DFT results

Formula  Space group  System  Functional  Remark  Highest Γ-point phonon frequency [cm⁻¹]
orthorhombic MnPtNi4  Cmmm, no. 65  uniaxial strain ∥ [100]: +1.5%, transverse dimensions constant  SevenNet-l3i5 (machine-learned potential)  without LO-TO splitting  236
monoclinic strontium aluminate (SrAl2O4)  C2, no. 5  (010) plane strained biaxially by +1.5%  DFT-PBEsol  without LO-TO splitting  888
BaPtZnIn  R3m  -0.75% uniaxial strain along [0001]  DFT-PBEsol  without LO-TO splitting  186
1T-HfSe2  P-3m1  +1.6% uniaxial strain along [1-100], other dimensions held  vdW-DF3-opt1  without LO-TO splitting  212
In4SnO8  C2/m  -  MACE-MPA-0 (machine-learned potential)  without LO-TO splitting  643
orthorhombic calcium orthostannate (Ca2SnO4)  Pbam, no. 55  P = 12 GPa  DFT (r2SCAN)  without LO-TO splitting  666
orthorhombic W6MoRh  Cmmm, no. 65  -  DFT-PBEsol  without LO-TO splitting  242
cubic VPt2Al  Fm-3m, no. 225  -  AM05  without LO-TO splitting  276
tetragonal ZnTl2SnAs4  I-42m, no. 121  in the unit cell of ZnIn2SnAs4  DFT (r2SCAN)  without LO-TO splitting  230
CrB-type vanadium monoboride  Cmcm, no. 63  (100) biaxial strain, ε∥ = +2.4%, ε⊥ = 0  DFT-PBEsol  without LO-TO splitting  731
monoclinic Ag2ZnSiS4  Pc, no. 7  uniaxial strain ∥ [001]: -3%, transverse dimensions constant  hybrid DFT (HSE06)  without LO-TO splitting  541
tetragonal Y4FeRuNi2  I4/mmm, no. 139  (110) plane strained biaxially by -2.25%  DFT (r2SCAN)  without LO-TO splitting  230